Calculated properties

Cs2RbCr3Se6 (space group Cm, #8)
functional: DFT (PBEsol)
formation energy per atom: -0.75 eV/atom

NaAg3ZrSe4 (space group P-43m, #215)
functional: GAM
formation energy per atom: -0.55 eV/atom

HMnCl3 (space group P-1, #2)
functional: r2SCAN+rVV10
remark: not the ground state
formation energy per atom: -1.24 eV/atom

SbSeS (space group Cm)
functional: rVV10
formation energy per atom: -0.27 eV/atom

ordered GaTe0.5Se0.5 (space group P3m1, #156)
functional: r2SCAN+D3(BJ)
formation energy per atom: -0.52 eV/atom

Zr3Cu4Al2 (space group C2/m, #12)
functional: DFT (PBEsol)
formation energy per atom: -0.28 eV/atom

Li3Au8 (space group C2/m)
functional: DFT (PBEsol)
formation energy per atom: -0.35 eV/atom

Hf2Ti3Si4 (space group P21/c)
functional: hybrid DFT (HSE06)
formation energy per atom: -0.95 eV/atom

Zr2Ti2CrN5 (space group I4mm)
functional: hybrid DFT (HSE06)
remark: not the ground state; doubtful: it includes the strain energy of another functional's geometry
formation energy per atom: -1.54 eV/atom

HfTi3Al2 (space group P-3m1)
functional: DFT (r2SCAN)
formation energy per atom: -0.35 eV/atom

Co3CuAl2 (space group P4mm, #99)
functional: hybrid DFT (HSE06)
remark: doubtful: it includes the strain energy of another functional's geometry
formation energy per atom: -0.24 eV/atom

HfZrCoSi2 (space group C2/m, #12)
functional: MACE-MPA-0 (machine-learned potential)
formation energy per atom: -0.89 eV/atom

Mg4CdHgSe6 (space group P1)
functional: hybrid DFT (HSE06)
formation energy per atom: -1.12 eV/atom

IrNiRu2Cu2 (space group C2/m, #12)
functional: MACE-MPA-0 (machine-learned potential)
formation energy per atom: 0.13 eV/atom

Ba3Al2Ge2 (space group Immm, #71)
functional: BEEF-vdW
remark: doubtful: it includes the strain energy of another functional's geometry
formation energy per atom: -0.49 eV/atom

Ti6CO2 (space group Pnnm, #58)
functional: hybrid DFT (HSE06)
remark: doubtful: it includes the strain energy of another functional's geometry
formation energy per atom: -1.52 eV/atom

Sr2Cu4Ga3Sn (space group P-4m2, #115)
functional: PET-OMAD-S (machine-learned potential)
formation energy per atom: -0.31 eV/atom

HfZrGe2 (space group Pmc21)
functional: TM
remark: doubtful: it includes the strain energy of another functional's geometry
formation energy per atom: -0.88 eV/atom

ordered CuSi0.5Ge0.5O3 (space group Pmm2, #25)
functional: r2SCAN+D3(BJ)
formation energy per atom: -1.66 eV/atom

PdF5 (space group C2/c, #15)
functional: rev-vdW-DF2
formation energy per atom: -1.04 eV/atom

ordered Cd0.75Hg0.25Se0.5Te0.5 (space group Amm2, #38)
functional: DFT (PBEsol)
formation energy per atom: -0.39 eV/atom

Sc3BiS6 (space group P21/m)
functional: DFT (r2SCAN)
formation energy per atom: -1.74 eV/atom

Ga6Sn (space group P4/nbm, #125)
functional: MACE-MPA-0 (machine-learned potential)
formation energy per atom: 0.01 eV/atom

HfMoN2 (space group P-6m2, #187)
functional: SCAN
remark: doubtful: it includes the strain energy of another functional's geometry
formation energy per atom: -1.06 eV/atom